Calculations on the (001) surface plane of MnP-type RhSb (6.3 Å film) with vdW-DF3-opt1 (remark: doubtful) yield a work function of 4.7 eV.
Calculations on the (11-20) surface plane of Ta<sub>3</sub>TiC<sub>2</sub>Sn<sub>2</sub> (No. 156) (6.4 Å film) with HSE06 yield a work function of 4.1 eV.